Formula	Symmetry	Case	Functional	Remark	Result
Ni(111) surface	Fm-3m	14.0 Å thick film	PBEsol	-	mean distance to the nearest neighbour 2.435 Å; distance between the film's outermost nuclei 11.94 Å; shortest distance between two atoms 2.426 Å
HgMg₂SeSTe	Cm	-	PBEsol	doubtful: the gap is so narrow that the bands may be inverted	hole mass (harmonic mean over directions) 0.139 m_e